DFT results

Calculations on a neutral Y atom interacting with a neutral Pt atom in vacuum (lowest electronic state found, head-on collision, by centre-of-mass energy) with scalar-relativistic MP2 (remark: not checked against measurements; lacks spin-orbit coupling, which matters here) yield a r_min(E = 1 eV) of 1.722 Å, a r_min(E = 3 eV) of 1.679 Å, a r_min(E = 10 eV) of 1.572 Å, a r_min(E = 30 eV) of 1.407 Å and a r_min(E = 100 eV) of 1.176 Å.
Calculations on a neutral Cr atom interacting with a neutral Bi atom in vacuum (lowest electronic state found, head-on collision, by centre-of-mass energy) with scalar-relativistic ωB97M-V (remark: not checked against measurements; lacks spin-orbit coupling, which matters here) yield a r_min(E = 1 eV) of 2.060 Å, a r_min(E = 3 eV) of 1.937 Å, a r_min(E = 10 eV) of 1.720 Å, a r_min(E = 30 eV) of 1.469 Å and a r_min(E = 100 eV) of 1.173 Å.
Calculations on a neutral F atom interacting with a neutral Ne atom in vacuum (lowest electronic state found, head-on collision, by centre-of-mass energy) with scalar-relativistic MP2 (remark: not checked against measurements) yield a r_min(E = 1000 eV) of 0.2948 Å and a r_min(E = 3000 eV) of 0.166 Å.
With scalar-relativistic PBE0, we obtain for an isolated pair of neutral K and Tc atoms (lowest electronic state found, head-on collision, by centre-of-mass energy) (remark: not checked against measurements) a r_min(E = 1 eV) of 2.151 Å, a r_min(E = 3 eV) of 1.868 Å, a r_min(E = 10 eV) of 1.582 Å, a r_min(E = 30 eV) of 1.327 Å, a r_min(E = 100 eV) of 1.038 Å and a r_min(E = 300 eV) of 0.805 Å.
With scalar-relativistic CCSD(T), we obtain for a neutral C atom interacting with a neutral Tl atom in vacuum (lowest electronic state found, head-on collision, by centre-of-mass energy) (remark: not checked against measurements) a r_min(E = 300 eV) of 0.672 Å, a r_min(E = 1000 eV) of 0.4613 Å and a r_min(E = 3000 eV) of 0.3053 Å.
With scalar-relativistic ωB97M-V, we obtain for a neutral Kr atom interacting with a neutral Mo atom in vacuum (lowest electronic state found, head-on collision, by centre-of-mass energy) (remark: not checked against measurements) a r_min(E = 1000 eV) of 0.640 Å and a r_min(E = 3000 eV) of 0.4603 Å.
Calculations on a neutral Br atom interacting with a neutral Rb atom in vacuum (lowest electronic state found, head-on collision, by centre-of-mass energy) with scalar-relativistic ωB97M-V (remark: not checked against measurements) yield a r_min(E = 1000 eV) of 0.623 Å and a r_min(E = 3000 eV) of 0.4385 Å.
With scalar-relativistic r²SCAN, we obtain for a neutral Zr atom interacting with a neutral Cs atom in vacuum (lowest electronic state found, head-on collision, by centre-of-mass energy) (remark: not checked against measurements; r2SCAN's free Zr atom has a configuration that isn't the lowest in CCSD(T)) a r_min(E = 1 eV) of 2.390 Å, a r_min(E = 3 eV) of 2.174 Å, a r_min(E = 10 eV) of 1.892 Å, a r_min(E = 30 eV) of 1.605 Å and a r_min(E = 100 eV) of 1.276 Å.
Calculations on an isolated pair of neutral Ti and Cs atoms (lowest electronic state found, head-on collision, by centre-of-mass energy) with scalar-relativistic MP2 (remark: not checked against measurements) yield a r_min(E = 3 eV) of 2.113 Å, a r_min(E = 10 eV) of 1.778 Å, a r_min(E = 30 eV) of 1.478 Å, a r_min(E = 100 eV) of 1.154 Å, a r_min(E = 300 eV) of 0.878 Å and a r_min(E = 1000 eV) of 0.616 Å.
With scalar-relativistic CCSD(T), we obtain for an isolated pair of neutral Au and Pb atoms (lowest electronic state found, head-on collision, by centre-of-mass energy) (remark: not checked against measurements) a r_min(E = 300 eV) of 1.068 Å.
With scalar-relativistic PBE0, we obtain for a neutral Ga atom interacting with a neutral Ag atom in vacuum (lowest electronic state found, head-on collision, by centre-of-mass energy) (remark: not checked against measurements) a r_min(E = 1000 eV) of 0.625 Å and a r_min(E = 3000 eV) of 0.4526 Å.
With scalar-relativistic ωB97M-V, we obtain for a neutral Os atom interacting with a neutral Au atom in vacuum (lowest electronic state found, head-on collision, by centre-of-mass energy) (remark: not checked against measurements; lacks spin-orbit coupling, which matters here) a r_min(E = 1 eV) of 2.044 Å, a r_min(E = 3 eV) of 1.937 Å, a r_min(E = 10 eV) of 1.747 Å, a r_min(E = 30 eV) of 1.518 Å and a r_min(E = 100 eV) of 1.251 Å.
Calculations on a neutral V atom interacting with a neutral Rh atom in vacuum (lowest electronic state found, head-on collision, by centre-of-mass energy) with scalar-relativistic MP2 (remark: not checked against measurements; less sure, as one determinant describes the pair poorly) yield a r_min(E = 1000 eV) of 0.595 Å.
With scalar-relativistic CCSD(T), we obtain for a pair of neutral S atoms in vacuum (lowest electronic state found, head-on collision, by centre-of-mass energy) (remark: not checked against measurements) a r_min(E = 1 eV) of 1.490 Å, a r_min(E = 3 eV) of 1.442 Å, a r_min(E = 10 eV) of 1.330 Å, a r_min(E = 30 eV) of 1.165 Å, a r_min(E = 100 eV) of 0.919 Å and a r_min(E = 300 eV) of 0.651 Å.
Calculations on a neutral Ca atom interacting with a neutral Ni atom in vacuum (lowest electronic state found, head-on collision, by centre-of-mass energy) with scalar-relativistic ωB97M-V (remark: not checked against measurements) yield a r_min(E = 1 eV) of 1.702 Å, a r_min(E = 3 eV) of 1.551 Å, a r_min(E = 10 eV) of 1.351 Å, a r_min(E = 30 eV) of 1.148 Å, a r_min(E = 100 eV) of 0.904 Å and a r_min(E = 300 eV) of 0.697 Å.
Calculations on a neutral F atom interacting with a neutral Pb atom in vacuum (lowest electronic state found, head-on collision, by centre-of-mass energy) with scalar-relativistic ωB97M-V (remark: not checked against measurements) yield a r_min(E = 300 eV) of 0.745 Å, a r_min(E = 1000 eV) of 0.524 Å and a r_min(E = 3000 eV) of 0.3551 Å.
With scalar-relativistic CCSD(T), we obtain for an isolated pair of neutral H and S atoms (lowest electronic state found, head-on collision, by centre-of-mass energy) (remark: not checked against measurements) a r_min(E = 1000 eV) of 0.1177 Å and a r_min(E = 3000 eV) of 0.0543 Å.
With scalar-relativistic CCSD(T), we obtain for a neutral Cs atom interacting with a neutral Pb atom in vacuum (lowest electronic state found, head-on collision, by centre-of-mass energy) (remark: not checked against measurements; lacks spin-orbit coupling, which matters here) a r_min(E = 1 eV) of 2.601 Å, a r_min(E = 3 eV) of 2.350 Å, a r_min(E = 10 eV) of 2.019 Å, a r_min(E = 30 eV) of 1.694 Å and a r_min(E = 100 eV) of 1.347 Å.
Calculations on a neutral Li atom interacting with a neutral B atom in vacuum (lowest electronic state found, head-on collision, by centre-of-mass energy) with scalar-relativistic PBE0 (remark: not checked against measurements) yield a r_min(E = 1 eV) of 1.395 Å, a r_min(E = 3 eV) of 1.230 Å, a r_min(E = 10 eV) of 0.933 Å, a r_min(E = 30 eV) of 0.637 Å, a r_min(E = 100 eV) of 0.412 Å and a r_min(E = 300 eV) of 0.2527 Å.
Calculations on an isolated pair of neutral O and Nb atoms (lowest electronic state found, head-on collision, by centre-of-mass energy) with scalar-relativistic MP2 (remark: not checked against measurements) yield a r_min(E = 1 eV) of 1.261 Å, a r_min(E = 3 eV) of 1.231 Å, a r_min(E = 10 eV) of 1.150 Å, a r_min(E = 30 eV) of 1.017 Å, a r_min(E = 100 eV) of 0.828 Å and a r_min(E = 300 eV) of 0.643 Å.
Calculations on a neutral He atom interacting with a neutral Os atom in vacuum (lowest electronic state found, head-on collision, by centre-of-mass energy) with scalar-relativistic PBE0 (remark: not checked against measurements) yield a r_min(E = 300 eV) of 0.4737 Å, a r_min(E = 1000 eV) of 0.3002 Å and a r_min(E = 3000 eV) of 0.1841 Å.
With scalar-relativistic PBE0, we obtain for a neutral H atom interacting with a neutral Lu atom in vacuum (lowest electronic state found, head-on collision, by centre-of-mass energy) (remark: not checked against measurements) a r_min(E = 1000 eV) of 0.2205 Å and a r_min(E = 3000 eV) of 0.1266 Å.
Calculations on a neutral O atom interacting with a neutral Zr atom in vacuum (lowest electronic state found, head-on collision, by centre-of-mass energy) with scalar-relativistic Hartree-Fock (remark: not checked against measurements) yield a r_min(E = 1 eV) of 1.353 Å, a r_min(E = 3 eV) of 1.307 Å, a r_min(E = 10 eV) of 1.198 Å, a r_min(E = 30 eV) of 1.041 Å, a r_min(E = 100 eV) of 0.839 Å and a r_min(E = 300 eV) of 0.646 Å.
With scalar-relativistic PBE0, we obtain for a neutral Al atom interacting with a neutral Fe atom in vacuum (lowest electronic state found, head-on collision, by centre-of-mass energy) (remark: not checked against measurements) a r_min(E = 1 eV) of 1.778 Å, a r_min(E = 3 eV) of 1.625 Å, a r_min(E = 10 eV) of 1.388 Å, a r_min(E = 30 eV) of 1.138 Å, a r_min(E = 100 eV) of 0.883 Å and a r_min(E = 300 eV) of 0.658 Å.